Calculated properties

Cu2ZnSiS2Se2 (#42) by HSE06 hybrid DFT (remark: without LO-TO splitting) => highest phonon wavenumber at q = 0 (without LO–TO splitting) 476 cm⁻¹
Sc2HfCu2 (#164), using the Sc2HfIr2 cell parameters by r2SCAN meta-GGA => average nearest-neighbor distance 2.718 angstrom, ⟨d⟩ from the Cu site to its 11 NNs 2.850 angstrom
Al2STe2 (I41md) by MS-PBEl => CBM effective mass 0.44 m₀
In5AlAs2Sb4 (#156) by GGA-PBEsol => formation enthalpy -0.10 eV atom⁻¹